First-principles data

BiGa15Te8Se32 (I-4) | DFT-r2SCAN | magnetic moment: 0.00 μB per atom
U2Pt3Al (P63/mmc) | DFT-r2SCAN | magnetic moment: 0.00 μB per atom
Li2Sn2S3 (C2/c) | r2SCAN+rVV10 | magnetic moment: 0.00 μB per atom
chalcopyrite lithium aluminum telluride | DFT-HSE06 | magnetic moment: 0.00 μB per atom
Ni4Al (P4/mmm) | DFT-r2SCAN | magnetic moment: 0.34 μB per atom
ordered CdSnSb1.5P0.5 (C2) | r2SCANh | magnetic moment: 0.00 μB per atom
Rb3(SH)S (P21/c) | r2SCAN+rVV10 | magnetic moment: 0.00 μB per atom
chalcopyrite AGSe | DFT-HSE06 | magnetic moment: 0.00 μB per atom